| crystal | space group | system | theory | result |
|---|---|---|---|---|
| SnSi5C4Ge2 | P3m1, No. 156 | substitutional N impurity at the C site (site 4 of 4), on 1 of 12 sublattice sites | DFT (PBE) | cell length a 3.408 Å; lattice parameter c 17.38 Å; ⟨dNN⟩ (dopant site, 4-fold coordination) 2.040 Å; relative variation of the volume per atom 0.280 % |
| FeCoNi | P2/m | - | DFT (PBE) | cell length a 4.115 Å; b 2.709 Å; lattice parameter c 6.155 Å; mass density 8.522 g/cm3; average nearest-neighbor distance ⟨dNN⟩ 2.436 Å; β (conventional cell) 99.86 ° |
| Pb2SnBr2I4 | P3m1, No. 156 | substitutional Te impurity at the Br site (next to 3 Pb), on 1 of 8 sublattice sites | PBE+D3(BJ) | cell length a 4.463 Å; lattice parameter c 20.33 Å; ⟨dNN⟩ (dopant site, 3-fold coordination) 3.120 Å; relative variation of the volume per atom -0.335 % |
| InAlN2 | P3m1, No. 156 | - | DFT (r2SCAN) | cell length a 3.316 Å; lattice parameter c 10.87 Å |